When the recoil ejection of H from the surface of clean Si(100)-p(2×2) buckled-dimer surface after addition of 6.8 HF per nm² (individual trajectory of hydrogen recoiling perpendicularly outward from 1.88 Å below the slab's highest atom, initial kinetic energy 3.729 eV, 1 H–Si bond to the surface, 0 K, 1.18 nm² cell) is calculated with r2SCAN molecular dynamics, the force pulling the H back (at 2.13 fs) is 3.05 eV/Å, the force pulling the H back (at 4.97 fs) is 2.51 eV/Å, the force pulling the H back (at 9.29 fs) is 0.77 eV/Å, the force pulling the H back (at 15.43 fs) is 0.29 eV/Å, the force pulling the H back (at 23.41 fs) is 0.09 eV/Å and the force pulling the H back (at 33.91 fs) is 0.00 eV/Å.